DFT results

crystal	case	functional	ionization potential [eV]
CdTiCl<sub>6</sub>	2D sheet	AM05	7.73